| crystal | symmetry | case | theory | result |
|---|---|---|---|---|
| ordered Ga$_{0.375}$Al$_{0.625}$N | P1, #1 | P1 ordering, 58% unlike pairs | PBEsol | formation energy -1.18 eV per atom |
| V2PdCu | P4/mmm | - | mBEEF | density of states within about 0.2 eV of the Fermi level 0.801 states/eV per atom; mean Fermi velocity 3.383 10⁵ m/s |